Calculated properties

PBEsol on HSE06 geometries gives interstitial Zn in diamond cubic Si [Fd-3m] (charge +1, spin 1/2, about Td symmetry, nucleus: Si with 4 Si at 2.36 to 2.42 Å and 1 Zn at 2.76 Å, 2.76 Å from the atom with the most spin, mean of 6 alike) (remark: probably depends on the cell's size) a local spin population from Voronoi analysis of 0.016 electrons.

HSE06 predicts that a substitutional Si impurity at the Hf site paired with an O-site vacancy in m-HfO2 (charge -1, spin 1/2, on the O site with 3 Hf at a mean 2.08 Å, about C1 symmetry, nucleus: Hf with 6 O at 2.02 to 2.20 Å, 3.42 Å from the atom with the most spin) has a local spin population from Voronoi analysis of 0.040 electrons, a PAW-sphere s spin population of the atom of 0.001 electrons, a p-projected spin magnetization within the atom's PAW sphere of 0.001 electrons and a d-orbital spin population in the atom's PAW sphere of 0.018 electrons.

r²SCAN on HSE06 geometries gives a substitutional P impurity at the Si site paired with an O self-interstitial in alpha-quartz SiO2 (charge 0, spin 1/2, about C2 symmetry, nucleus: P with 5 O at 1.57 to 1.65 Å, part of the defect, 1.57 Å from the atom with the most spin) a local spin population from Voronoi analysis of -0.023 electrons.

r²SCAN on HSE06 geometries gives a substitutional B impurity at the Si site in 4H-SiC (4H polytype, charge 0, spin 1/2, on the hexagonal site of Si, about Cs symmetry, nucleus: Si with 4 C at 1.86 to 1.89 Å, 1.86 Å from the atom with the most spin, mean of 2 alike) a local spin population from Voronoi analysis of 0.004 electrons.